{"compound": "bare Ru(0001) versus chlorinated monoclinic HfO2(-111), with 2.3 terminal Cl and 6.9 bridging Cl per nm²", "system": "initial uptake of tricarbonyl(2,3-dimethylbutadiene)ruthenium with no inhibitor, precursor at 10 Pa", "method": "transition-state theory on optB88-vdW//r²SCAN+rVV10 (no better than guessing on published processes)", "remark": "r2SCAN+rVV10 missed its lab check on sticking probabilities; first steps on ideal surfaces, not a film's selectivity; this approach missed its lab check on selectivity; uptake on Ru(0001) may be too high", "log10 of the uptake rate on Ru(0001) over that on chlorinated HfO2 at 150 °C": 15.5, "log10 of the uptake rate on Ru(0001) over that on chlorinated HfO2 at 250 °C": 13.3, "log10 of the uptake rate on Ru(0001) over that on chlorinated HfO2 at 350 °C": 11.8}